Simulation summary

crystal & space group & method & result \\
\hline
C7H8N2OS & P2_1/c, No. 14 & r²SCAN+rVV10 & C 2p electron count per atom (filled states) 2.7; occupied C 2p band centre relative to the VBM -4.90 eV; H 1s electron count per atom (filled states) 0.7; occupied H 1s band centre relative to the VBM -6.41 eV; O 2p electron count per atom (filled states) 4.6; occupied O 2p band centre relative to the VBM -3.34 eV \\
Zr4Cu3P8 & P-4m2 & r2SCAN & Zr 4d electron count per atom (filled states) 3.1; mean energy of the filled zirconium 4d states measured from the Fermi level -3.80 eV; Cu 3d electron count per atom (filled states) 9.7; mean energy of the filled copper 3d states measured from the Fermi level -4.03 eV; P 3p electron count per atom (filled states) 3.7; mean energy of the filled phosphorus 3p states measured from the Fermi level -4.42 eV \\
Bi1 Ge2 Rh5 Y2 & P4/mbm, No. 127 & r2SCAN & Ge 4p electron count per atom (filled states) 2.7; mean energy of the filled germanium 4p states measured from the Fermi level -4.59 eV; Bi 6s electron count per atom (filled states) 1.7; mean energy of the filled bismuth 6s states measured from the Fermi level -11.76 eV; Bi 6p electron count per atom (filled states) 3.2; mean energy of the filled bismuth 6p states measured from the Fermi level -4.02 eV \\
Ag8 As3 S16 Sb5 & P1, No. 1 & r2SCAN & Ag 4d electron count per atom (filled states) 9.9; occupied Ag 4d band centre relative to the VBM -3.18 eV; Sb 5s electron count per atom (filled states) 1.8; occupied Sb 5s band centre relative to the VBM -8.67 eV; Sb 5p electron count per atom (filled states) 2.4; As 4s electron count per atom (filled states) 1.8 \\
Ca3 Si4 Zn2 & C2/m, No. 12 & r2SCAN & Zn 3d electron count per atom (filled states) 9.9; mean energy of the filled zinc 3d states measured from the Fermi level -7.97 eV; Si 3p electron count per atom (filled states) 3.8; mean energy of the filled silicon 3p states measured from the Fermi level -3.06 eV \\
Ga3 Zn1 & P4/mmm, No. 123 & r2SCAN & Zn 3d electron count per atom (filled states) 10; mean energy of the filled zinc 3d states measured from the Fermi level -7.73 eV; Ga 4s electron count per atom (filled states) 1.2; mean energy of the filled gallium 4s states measured from the Fermi level -5.69 eV; Ga 4p electron count per atom (filled states) 2.1; mean energy of the filled gallium 4p states measured from the Fermi level -4.34 eV \\
H2 O3 Se1 & P2_12_12_1, No. 19 & r²SCAN+rVV10 & H 1s electron count per atom (filled states) 0.4; occupied H 1s band centre relative to the VBM -6.82 eV; Se 4p electron count per atom (filled states) 2.1; occupied Se 4p band centre relative to the VBM -4.79 eV; O 2p electron count per atom (filled states) 4.9; occupied O 2p band centre relative to the VBM -2.98 eV \\
La2 Rh2 Sc3 & C2/m, No. 12 & r2SCAN & La 5d electron count per atom (filled states) 2.4; mean energy of the filled lanthanum 5d states measured from the Fermi level -1.56 eV; La 4f electron count per atom (filled states) 0.1; mean energy of the filled lanthanum 4f states measured from the Fermi level -1.52 eV; Sc 3d electron count per atom (filled states) 1.7; mean energy of the filled scandium 3d states measured from the Fermi level -1.75 eV \\
Au2 F8 Zn1 & P4/mcc, No. 124 & r2SCAN & Zn 3d electron count per atom (filled states) 10; occupied Zn 3d band centre relative to the VBM -3.81 eV; Au 5d electron count per atom (filled states) 8.6; occupied Au 5d band centre relative to the VBM -2.76 eV; F 2p electron count per atom (filled states) 5.6; occupied F 2p band centre relative to the VBM -3.10 eV \\
In3 Pt4 Sn1 Y2 & P-4m2, No. 115 & r2SCAN & Y 4d electron count per atom (filled states) 1.9; mean energy of the filled yttrium 4d states measured from the Fermi level -2.52 eV; Pt 5d electron count per atom (filled states) 9.0; mean energy of the filled platinum 5d states measured from the Fermi level -3.40 eV; In 5s electron count per atom (filled states) 1.2; mean energy of the filled indium 5s states measured from the Fermi level -6.37 eV \\
Li3NpPu2Te6 & C2/m & r²SCAN+rVV10 & Np 6d electron count per atom (filled states) 2.0; Np 5f electron count per atom (filled states) 4.2; occupied Np 5f band centre relative to the VBM -0.69 eV; Pu 6d electron count per atom (filled states) 2.1; Pu 5f electron count per atom (filled states) 5.4; occupied Pu 5f band centre relative to the VBM -0.95 eV \\
Ag1 Au1 Pt1 Zn1 & P4mm, No. 99 & r2SCAN & Pt 5d electron count per atom (filled states) 9.3; mean energy of the filled platinum 5d states measured from the Fermi level -3.00 eV; Ag 4d electron count per atom (filled states) 9.9; mean energy of the filled silver 4d states measured from the Fermi level -4.51 eV; Au 5d electron count per atom (filled states) 9.8; mean energy of the filled gold 5d states measured from the Fermi level -4.82 eV \\